Calculated properties

crystal & symmetry & method & MLIP-relaxed volume [Å3/atom] & formation energy after relaxation with a machine-learned potential only [eV per atom] & energy above hull (E$_{hull}$) from relaxation with only a machine learning interatomic potential [meV atom⁻¹] \\
\hline
copper mercury sulfide (Cu$_2$HgS$_2$) & Amm2 & the learned potential PET-MAD, at its own relaxed structure and not DFT's & 19.13 & -0.170 & 66 \\
O$_5$PTcTl & C2/c & a learned potential, which relaxed it where DFT didn't & 12.79 & -1.733 & 123 \\
Ca5Pd3Sb2 & Cmcm & the learned potential PET-MAD, at its own relaxed structure and not DFT's & 26.30 & -0.860 & 95 \\
zirconium ruthenium hydride (ZrRuH) & P4/mmm & a learned potential, which relaxed it where DFT didn't & 12.23 & -0.446 & 96 \\
scandium platinum hydride (ScPtH) & P4/mmm & a learned potential, which relaxed it where DFT didn't & 12.50 & -0.781 & 159 \\
lead technetium oxide (PbTc$_2$O$_6$) & P4/mmm & the learned potential PET-MAD, at its own relaxed structure and not DFT's & 12.69 & -1.495 & 61 \\
Eu2Co3Ir & P63/mmc & the learned potential PET-OMATPES, at its own relaxed structure and not DFT's & 16.83 & -0.082 & 168 \\
SrC2O2N2 & P1 & a learned potential, which relaxed it where DFT didn't & 11.83 & -1.305 & 98 \\